Simulation summary

At the HSE06 ΔSCF on r2SCAN+rVV10 geometries level, a C atom (in C2H5O; bonded to 3 H and C) of the adsorbed product of the step OH* + EtOH → OEt* + H2O on hydroxylated rutile SnO2(110), with 4.7 terminal OH and 4.7 bridging OH per nm² (coverage 0.78 per nm²) (remark: not checked against measurements; the product may have lower forms) shows a core-level C 1s binding-energy shift relative to C bonded to 3 H and C in gaseous EtOH of -0.91 eV. At the r2SCAN ΔSCF on r2SCAN+rVV10 geometries level, a C atom (in C11H19O2; bonded to 3 H and C; one of 6 alike) of reacted 2,2,6,6-tetramethyl-3,5-heptanedione (enol) (split into C11H19O2 (on Zr) and H (on O)) on hydroxylated m-ZrO2(-111) at a bridging OH coverage of 4.5 nm⁻² (coverage 0.56 per nm²) (remark: not checked against measurements; other products may be lower) shows a core-level C 1s binding-energy shift (relative to C bonded to 3 H and C in gaseous Hthd, a mean over 6 such atoms) of -0.84 eV, an initial-state part of the C 1s shift (relative to C bonded to 3 H and C in gaseous Hthd, a mean over 6 such atoms) of 0.18 eV and a final-state (screening) part of the C 1s shift (relative to C bonded to 3 H and C in gaseous Hthd, a mean over 6 such atoms) of -1.02 eV. According to RPBE ΔSCF on r2SCAN+rVV10 geometries, a C atom (bonded to 3 H and As; one of 3 alike) of intact adsorbed AsMe3 on bare Cu(111) (coverage 1.14 per nm²) (remark: not checked against measurements; the hole is probably overscreened in this small cell) has a core-level C 1s binding-energy shift (relative to C bonded to 3 H and As in gaseous AsMe3, after adding the adsorbate-free surface's work function) of -0.68 eV. According to r2SCAN ΔSCF on r2SCAN+rVV10 geometries, a C atom (bonded to H, 2 C and Mg; one of 8 alike) of intact adsorbed Mg(EtCp)2 on α-cristobalite SiO2(101) surface with 4.9 single silanol groups per nm² (coverage 0.61 per nm²) (remark: not checked against measurements) has a core-level C 1s binding-energy shift (relative to C bonded to H, 2 C and Mg in gaseous Mg(EtCp)2, a mean over 8 such atoms) of -0.98 eV, an initial-state part of the C 1s shift (relative to C bonded to H, 2 C and Mg in gaseous Mg(EtCp)2, a mean over 8 such atoms) of -0.33 eV and a final-state (screening) part of the C 1s shift (relative to C bonded to H, 2 C and Mg in gaseous Mg(EtCp)2, a mean over 8 such atoms) of -0.65 eV. At the PBEsol ΔSCF on r2SCAN+rVV10 geometries level, a C atom (bonded to 2 H, O and C) of intact adsorbed EtOH on aminated (001)-oriented monoclinic HfO2 with surface densities of 3.8 nm⁻² for bridging NH2 and 3.8 nm⁻² for bridging OH (coverage 0.95 per nm²) (remark: not checked against measurements; the surface is metastable, as it has a lower form) shows a ΔE_B(C 1s) relative to gas-phase ethanol (C bonded to 2 H, O and C) of -0.66 eV. At the r2SCAN ΔSCF on r2SCAN+rVV10 geometries level, a C atom (bonded to 2 C and O, and to Ru of the surface; one of 2 alike) of intact adsorbed acetylacetone (enol) on bare RuAl(110) (coverage 1.00 per nm²) (remark: not checked against measurements) shows a core-level C 1s binding-energy shift (relative to C bonded to O and 2 C in gaseous Hacac, C-O 1.25 Å, C-C 1.43 to 1.50 Å, after adding the adsorbate-free surface's work function) of -2.24 eV, an initial-state part of the C 1s shift (relative to C bonded to O and 2 C in gaseous Hacac, C-O 1.25 Å, C-C 1.43 to 1.50 Å, after adding the adsorbate-free surface's work function) of 0.78 eV and a final-state (screening) part of the C 1s shift (relative to C bonded to O and 2 C in gaseous Hacac, C-O 1.25 Å, C-C 1.43 to 1.50 Å, after adding the adsorbate-free surface's work function) of -3.02 eV. At the RPBE ΔSCF on r2SCAN+rVV10 geometries level, a C atom (bonded to 3 H and B, and to Ni of the surface) of intact adsorbed BMe3 on clean (010) face of orthorhombic NiSi (Pnma, shortest axis b) (coverage 0.89 per nm²) (remark: not checked against measurements; the thin slab distorts; the surface is metastable, as it has a lower form) shows a core-level C 1s binding-energy shift (relative to C bonded to 3 H and B in gaseous BMe3, after adding the adsorbate-free surface's work function) of -1.25 eV. According to HSE06 ΔSCF, a C atom (bonded to 1 N at 1.62 Å and 4 Si at 1.84 to 1.88 Å; bonded to the added N; 1.7 Å into the 4H-SiC from the interface at the Si face (0001) of 4H-SiC) at a C dangling bond (backed by three Si, a C adatom over a second-layer C) with N in place of the C (charge +2; 0.1 Å into the 4H-SiC from the interface at the Si face (0001) of 4H-SiC) in a stack of 4H-SiC/SiO2 heterostructure formed on the polar faces (remark: atoms' shifts narrowly missed their lab check; one small model of the interface) has a defect-induced shift in the C 1s binding energy of the same atom of 3.73 eV. At the r2SCAN ΔSCF level, the Cl_C-As_Si associate in 4H-SiC (4H polytype, charge +2, on the Si site with 4 C at 1.89 to 1.90 Å and the C site with 4 Si at 1.89 Å, atom: C with 3 Si at 1.88 to 1.91 Å and 1 As at 1.91 Å, 1.9 Å from the defect) (remark: such values missed their lab check) shows a ΔE_B(C 1s) relative to the same site in the perfect lattice of 1.20 eV, a C 1s core-level binding energy shift relative to the average over C sites in the perfect crystal of 1.18 eV, a C 1s initial-state CLS vs. the equivalent site in defect-free bulk of 1.44 eV and a screening contribution to the C 1s binding-energy shift with respect to the corresponding site in the pristine crystal of -0.24 eV. According to PBEsol ΔSCF on r2SCAN geometries, the P_In-C_P associate in cubic InP (F-43m) (charge -1, atom: C with 1 P at 1.73 Å and 3 In at 2.32 Å, part of the defect) (remark: such values missed their lab check; one k-point can split like atoms by about 0.3 eV) has a C 1s XPS chemical shift vs. C on the P site (q = -1) of 0.38 eV. At the r2SCAN ΔSCF on r2SCAN+rVV10 geometries level, a C atom (bonded to 3 H and N; one of 6 alike) of intact adsorbed ZrCp(NMe2)3 on bare CoSi2(111), ending in a Si-Co-Si trilayer (coverage 0.91 per nm²) (remark: not checked against measurements; partly dissociated, with a bond stretched by over 18%) shows a C 1s XPS chemical shift vs. C bonded to 3 H and N in gas-phase CpZr[N(CH3)2]3 (adsorbate-free surface work function added) of -0.15 eV. At the r2SCAN ΔSCF on r2SCAN+rVV10 geometries level, a C atom (bonded to 2 H, O and C) of intact adsorbed EtOH on Al2O3(0001) (α phase, hydroxylated, terminal OH: 5.1 nm⁻², bridging OH: 5.1 nm⁻²) (coverage 0.73 per nm²) (remark: not checked against measurements; a bond of the surface opens) shows a ΔE_B(C 1s) relative to gas-phase ethanol (C bonded to 2 H, O and C) of 0.99 eV, an initial-state part of the C 1s shift (relative to C bonded to 2 H, O and C in gaseous EtOH) of 2.02 eV and a final-state (screening) part of the C 1s shift (relative to C bonded to 2 H, O and C in gaseous EtOH) of -1.03 eV. At the PBEsol ΔSCF on r2SCAN+rVV10 geometries level, a C atom (in C3H9Si; bonded to 3 H and Si, and to Cu of the surface) of reacted SiMe3Cl (split into C3H9Si (on Cu and O) and Cl (on Cu)) on clean Cu2O(111) (coverage 0.81 per nm²) (remark: not checked against measurements; another termination may be more stable; the surface is metastable, as it has a lower form; includes a rearrangement of the slab; other products may be lower) shows a C 1s core-electron binding energy shift (ΔCEBE) from the C site with 3 H and one Si as bonded neighbours in an isolated SiMe3Cl molecule of -0.52 eV. According to RPBE ΔSCF on r2SCAN+rVV10 geometries, a C atom (in C8H20N2Si; bonded to 3 H and C; 4.0 Å above the adsorbate-free surface's top heavy atom; one of 2 alike) of reacted SiH2(NEt2)2 (split into C8H21N2Si (on Mo) and H (on Mo)) on pristine Mo(110) (coverage 0.65 per nm²) (remark: not checked against measurements; other products may be lower) has a core-level C 1s binding-energy shift (relative to C bonded to 3 H and C in gaseous SiH2(NEt2)2, after adding the adsorbate-free surface's work function) of -1.03 eV. At the RPBE ΔSCF on r2SCAN+rVV10 geometries level, a C atom (bonded to 3 H, and to Ti of the surface) of intact adsorbed CH3 on clean TiN(100) (coverage 0.86 per nm²) (remark: not checked against measurements; the hole is probably overscreened in this small cell) shows a work-function-corrected C 1s binding energy shift vs. C with 4 bonded H neighbours in CH4 vapour (Φ of the adsorbate-free surface added) of -5.05 eV. At the RPBE ΔSCF on r2SCAN+rVV10 geometries level, a C atom (bonded to 2 H, C and Zn, and to W of the surface) of intact adsorbed ZnEt2 on pristine W(110) (coverage 0.88 per nm²) (remark: not checked against measurements; at best metastable, as a reacted form is lower) shows a core-level C 1s binding-energy shift (relative to C bonded to 2 H, C and Zn in gaseous ZnEt2, after adding the adsorbate-free surface's work function) of -0.95 eV. At the HSE06 ΔSCF on r2SCAN+rVV10 geometries level, a C atom (in C7H6O; bonded to H and 2 C; one of 5 alike) of reacted benzaldehyde (inserted into a surface Si-Si bond) on Si(100)-(2×1), with one OH and one H on each dimer, and every OH on the same side of the row (coverage 0.85 per nm²) (remark: not checked against measurements; the surface is metastable, as it has a lower form; other products may be lower) shows a core-level C 1s binding-energy shift (relative to C bonded to H and 2 C in gaseous benzaldehyde, a mean over 5 such atoms) of -1.72 eV. According to r2SCAN ΔSCF on r2SCAN+rVV10 geometries, a C atom (in C5MoO5; bonded to O and Mo; one of 5 alike) of reacted Mo(CO)6 (split into C5MoO5 (on Ge and Si) and CO (on Si)) on bare Si0.5Ge0.5(100), with buckled dimers (p(2×2)) (coverage 0.82 per nm²) (remark: not checked against measurements; one random arrangement of the alloy; other products may be lower; less sure, as electrons probably drifted into a level that the hole pulls down) has a C 1s CLS relative to the C bonded to O and Mo in gas-phase molybdenum hexacarbonyl of -1.84 eV and a final-state (screening) part of the C 1s shift (relative to C bonded to O and Mo in gaseous hexacarbonylmolybdenum) of -1.91 eV. At the RPBE ΔSCF on r2SCAN+rVV10 geometries level, a C atom (bonded to 3 H and C; one of 6 alike) of intact adsorbed SiH2(NHtBu)2 on bare, unpassivated (001) surface of the C54 polymorph of TiSi2 (coverage 0.64 per nm²) (remark: not checked against measurements; the thin slab distorts; the surface is metastable, as it has a lower form; at best metastable, as a reacted form is lower; the hole is probably overscreened in this small cell) shows a core-level C 1s binding-energy shift (relative to C bonded to 3 H and C in gaseous SiH2(NHtBu)2, after adding the adsorbate-free surface's work function) of -1.02 eV. At the r2SCAN ΔSCF on r2SCAN+rVV10 geometries level, a C atom (bonded to H and 2 C; C-C 1.36 to 1.42 Å; one of 2 alike) of intact adsorbed HfCp(NMe2)3 on beta-Si3N4 (0001) (clean surface) (coverage 0.67 per nm²) (remark: not checked against measurements; the surface is metastable, as it has a lower form; partly dissociated, with a bond stretched by over 18%; at best metastable, as a reacted form is lower) shows a C 1s core-level shift (CLS) referenced to the C atom with H, 2 C and Hf neighbors in an isolated HfCp(NMe2)3 molecule of -0.02 eV, an initial-state part of the C 1s shift (relative to C bonded to H, 2 C and Hf in gaseous HfCp(NMe2)3) of 0.92 eV and a screening (final-state) part of the C 1s binding-energy shift vs. C bonded to H, 2 C and Hf in gas-phase cyclopentadienyltris(dimethylamido)hafnium of -0.94 eV. At the all-electron r2SCAN ΔSCF on r2SCAN+rVV10 geometries level, a C atom (bonded to 2 H, N and C; one of 2 alike) of gaseous pyrrolidine (isolated molecule) shows a ΔBE(C 1s) vs. gas-phase CH4 (reference C bonded to 4 H) of 0.30 eV. According to PBEsol ΔSCF on r2SCAN+rVV10 geometries, a C atom (in C2H6N; bonded to 3 H and N; one of 2 alike) of the adsorbed product of the step Hf(NMe2)4 → Hf(NMe2)3* + NMe2* on pristine Pt(111) (coverage 0.94 per nm²) (remark: not checked against measurements; the program warned about the relaxation's electronic state; the product may have lower forms) has a core-level C 1s binding-energy shift (relative to C bonded to 3 H and N in gaseous Hf(NMe2)4, a mean over 8 such atoms, after adding the adsorbate-free surface's work function) of -0.24 eV. At the RPBE ΔSCF on r2SCAN+rVV10 geometries level, a C atom (bonded to 2 C and Co, and to Ir of the surface) of intact adsorbed dicobalt hexacarbonyl tert-butylacetylene on pristine Ir(111) (coverage 0.63 per nm²) (remark: not checked against measurements; partly dissociated, with a bond stretched by over 18%; at best metastable, as a reacted form is lower) shows a core-level C 1s binding-energy shift (relative to C bonded to 2 C and 2 Co in gaseous CCTBA, after adding the adsorbate-free surface's work function) of -1.16 eV. According to r2SCAN ΔSCF on r2SCAN+rVV10 geometries, a C atom (in C2H5Zn; bonded to 2 H, C and Zn) of reacted ZnEt2 (split into C2H6OZn (with OH from the slab, on O) and C2H5 (on Ge)) on Ge(100)(2×1) with 0.5 ML OH and 0.5 ML H paired on each dimer, with OH confined to one side of the row (coverage 0.78 per nm²) (remark: not checked against measurements; other products may be lower) has a CLS of C 1s relative to C bonded to 2 H, C and Zn in diethylzinc vapour of -1.11 eV, a C 1s CLS initial-state part vs C with 2 H, C and Zn neighbours in gaseous DEZn of 0.23 eV and a final-state (screening) part of the C 1s shift (relative to C bonded to 2 H, C and Zn in gaseous ZnEt2) of -1.34 eV.